First-principles data

MS0 predicts that SnGe4C [Cm] has a density of states within about 0.2 eV of the Fermi level of 0.090 states/eV per atom.
rev-vdW-DF2 gives SrGe2P2 [R-3m] (uniaxially strained by -1.5% along [0001]) a density of states within about 0.2 eV of the Fermi level of 0.048 states/eV per atom, an energy relative to the unstrained cell of 1.061 meV/atom and a uniaxial stress, positive in tension of -0.960 GPa.
PBEsol predicts that PdMnO2 [R-3m] has a density of states within about 0.2 eV of the Fermi level of 0.525 states/eV per atom, a mean Fermi velocity of 2.576 10⁵ m/s, a spin polarisation near the Fermi level of -42.12 % and a largest spin moment on one atom of 2.134 μB.
N12 gives CuAg7 [R-3m] (-2% (0001) biaxial strain) a density of states within about 0.2 eV of the Fermi level of 0.262 states/eV per atom.
HSE12s gives SnZr2 [P4/nmm] a density of states within about 0.2 eV of the Fermi level of 0.620 states/eV per atom.
WC predicts that AlInV4C2 [P-6m2] (at 9 GPa) has a density of states within about 0.2 eV of the Fermi level of 0.590 states/eV per atom.
PBEsol predicts that Sn3PdP4 [I-42m] has a density of states within about 0.2 eV of the Fermi level of 0.097 states/eV per atom.
r2SCAN predicts that SrAu2GaAl [I-4m2] (on the lattice of SrPt2GaAl) has a density of states within about 0.2 eV of the Fermi level of 0.452 states/eV per atom.
revTPSS gives SnZn2PbSe4 [Pmmm] a density of states within about 0.2 eV of the Fermi level of 0.212 states/eV per atom.
PBEsol gives CoNiCuAl [P4mm] a density of states within about 0.2 eV of the Fermi level of 0.908 states/eV per atom, a mean Fermi velocity of 2.438 10⁵ m/s, a spin polarisation near the Fermi level of -54.30 % and a largest spin moment on one atom of 1.509 μB.
PBEsol predicts that TiHfGe [P-62m] (uniaxially strained by -1% along [11-20]) has a density of states within about 0.2 eV of the Fermi level of 0.537 states/eV per atom, an energy relative to the unstrained cell of 1.233 meV/atom and a uniaxial stress, positive in tension of -2.114 GPa.
HSE12s+SOC gives Zr3HfSb2P2 [P3m1] (-1.5% (10-10) biaxial strain, out-of-plane dimension fixed) a density of states within about 0.2 eV of the Fermi level of 0.186 states/eV per atom.
optB88-vdW predicts that Ga3ZnIr4Ca2 [P-4m2] has a density of states within about 0.2 eV of the Fermi level of 0.339 states/eV per atom.
PBEsol gives Sb3GaPAs3 [Cm] (in the In3GaPAs3 lattice) a density of states within about 0.2 eV of the Fermi level of 0.425 states/eV per atom.
r2SCAN predicts that TcBa2Se4 [I4/mmm] (+1.2% (100) biaxial strain) has a density of states within about 0.2 eV of the Fermi level of 0.563 states/eV per atom, an energy relative to the unstrained cell of 1.867 meV/atom and a mean in-plane stress, positive in tension of 0.927 GPa.
r2SCAN gives AlB2-type ZrB2 [P6/mmm] (+1% uniaxial strain along [0001]) a density of states within about 0.2 eV of the Fermi level of 0.102 states/eV per atom, an energy relative to the unstrained cell of 1.237 meV/atom and a uniaxial stress, positive in tension of 3.905 GPa.
LDA gives IrCuAl2 [Cmme] a density of states within about 0.2 eV of the Fermi level of 0.081 states/eV per atom.
r2SCAN gives Lu5Se4S [I4/mmm] (-2% (001) biaxial strain) a density of states within about 0.2 eV of the Fermi level of 0.309 states/eV per atom and a mean in-plane stress, positive in tension of -4.479 GPa.
AM05 predicts that Al2Ir3Nb [P4/mmm] has a density of states within about 0.2 eV of the Fermi level of 0.285 states/eV per atom.
HLE17 predicts that RuTi2Si2 [P4/mbm] (-2.4% [100] uniaxial strain, lateral dimensions fixed) has a density of states within about 0.2 eV of the Fermi level of 0.623 states/eV per atom.
SCAN+rVV10 gives BaGaSiF [P4/nmm] a density of states within about 0.2 eV of the Fermi level of 0.126 states/eV per atom.
PBEsol predicts that RuV7 [I4/mmm] (-4.5% [001] uniaxial strain, lateral dimensions fixed) has a density of states within about 0.2 eV of the Fermi level of 0.934 states/eV per atom, an energy relative to the unstrained cell of 29.71 meV/atom and a uniaxial stress, positive in tension of -17.90 GPa.
r²SCAN+SOC gives Ag4Au4Ge [I4/mmm] (in the Au4Ag4Sn lattice) a density of states within about 0.2 eV of the Fermi level of 0.293 states/eV per atom.
r2SCAN gives Ag7Ir [Fm-3m] (at 3 GPa) a density of states within about 0.2 eV of the Fermi level of 0.363 states/eV per atom.
r2SCAN gives MoLuN2 [R-3m] (in the ScMoN2 lattice) a density of states within about 0.2 eV of the Fermi level of 0.330 states/eV per atom and a mean Fermi velocity of 5.265 10⁵ m/s.
PBEsol gives Ru3V [P63/mmc] (shear strain of +3.6% between the [0001] and [11-20] directions) a density of states within about 0.2 eV of the Fermi level of 1.347 states/eV per atom, an energy relative to the unstrained cell of 6.399 meV/atom and a shear stress of 4.372 GPa.
LDA gives Co5Zr [F-43m] (uniaxially strained by -1.2% along [111]) a density of states within about 0.2 eV of the Fermi level of 1.420 states/eV per atom, a spin polarisation near the Fermi level of -64.52 %, a largest spin moment on one atom of 1.627 μB, a magnetocrystalline anisotropy (positive for an easy axis) of -0.012 meV/atom, a magnetocrystalline anisotropy per volume (positive for an easy axis) of -0.167 MJ/m³ and an orbital moment of the most magnetic element of 0.072 μB.
LDA predicts that SnAl2GeP4 [Fmm2] has a density of states within about 0.2 eV of the Fermi level of 0.176 states/eV per atom.
rev-vdW-DF2 gives platinum sesquisulfide [R-3m] a density of states within about 0.2 eV of the Fermi level of 0.241 states/eV per atom.
LDA predicts that Ru3YB2 [P6/mmm] has a density of states within about 0.2 eV of the Fermi level of 0.628 states/eV per atom.
MGGAC gives TiRh4Zn2Ge [P4/mmm] (+2% biaxial strain in the (001) plane, other dimensions held) a density of states within about 0.2 eV of the Fermi level of 0.334 states/eV per atom.
PBEsol gives GaZnHf4N2 [P-6m2] (uniaxially strained by +1% along [11-20]) a density of states within about 0.2 eV of the Fermi level of 0.307 states/eV per atom, an energy relative to the unstrained cell of 1.053 meV/atom and a uniaxial stress, positive in tension of 2.348 GPa.